Computed values

Task: estimate the DFT-PBEsol result for RbLiH2BrCl3 (space group P1).
Answer: modulus of rigidity (Hill average) 5.88 GPa, VRH-averaged elastic modulus E 15.32 GPa, maximum zone-centre vibrational frequency of the computational cell 1207 cm^-1, RbLiH$_{2}$Cl$_{4}$–RbLiH$_{2}$Br$_{4}$ mixing energy (I222 endmembers as reference) 0.776 meV/atom, isotropic Poisson ratio (VRH) 0.302 and polycrystalline longitudinal sound velocity 2.887 km s⁻¹